First-principles data

clean Ta(110) surface, surface Ta atom (bonded to H and 10 Ta, and to C of the adsorbate; level with the adsorbate-free surface's top heavy atom; one of 2 alike) beside intact adsorbed aniline, coverage 0.81 per nm² / PBEsol ΔSCF on r2SCAN+rVV10 geometries (remark: its lab check passed, but had no case like this) / Ta 4f7/2 binding energy (referenced to the Fermi level, calibrated to one measured line) 21.99 eV / ΔBE(Ta 4f7/2) vs. the substrate peak 0.42 eV